How well do first-principles methods describe Na3CaB5O10 (P-1)?

Density. Calculations give 2.44 g/cm³ with r²SCAN. In the lab it is 2.429 g/cm³ (single crystal, calculated from X-ray cell, X-ray diffraction) and 2.437 g/cm³ (triclinic, calculated from X-ray cell, X-ray diffraction).